Calculated properties

| formula | space group | system | theory | result | measured |
|---|---|---|---|---|---|
| Ni4FeGd | Pmma | - | r²SCAN | average volume per atom 13.8 Å^3/atom | - |
| La2Ni2I | C2 | - | r²SCAN | net spin moment 0.00 Bohr magnetons per atom | - |
| AlIn2F9 | P321 | - | r²SCAN | formation energy from the elements -3.13 eV per atom | - |
| VRbTeO6 | Ima2 | temperature: 300 | HSE06 | κL along c at 300 K (HSE06, phonon BTE) 1.49 W/(m K) | - |
| TiV2O6 | C2/m | - | r2SCAN+U | formation energy from the elements -2.74 eV per atom | - |
| V2O5 | P4 | - | r2SCAN+rVV10 | formation energy from the elements -2.50 eV per atom | V2O5 (Pmmn): formation enthalpy -373 kcal/mol, or -2.31 eV/atom (298 K) |
| TaHfCeO6 | P312 | temperature: 300, mass of: Ta, mass: 92.9 | Boltzmann equation in r2SCAN, with Ta's mass set to 92.9 | average frequency-normalised phonon broadening at 300 K from Boltzmann transport in r2SCAN with a modified mass for one element 1.98 %; wave-like tunneling fraction of the lattice thermal conductivity at 300 K from the Boltzmann transport equation in r2SCAN with the mass of one element altered 4.59 %; Γ_4ph/Γ_total of heat-carrying phonons at 300 K (r2SCAN, BTE, mass of one element changed) 5.3 %; mean free path above which phonons carry half of the heat at 300 K (Boltzmann transport equation, r²SCAN, altered mass for one element) 24.8 nm | - |
| HfGeAs | P4/nmm | - | r²SCAN | net spin moment 0.00 Bohr magnetons per atom | - |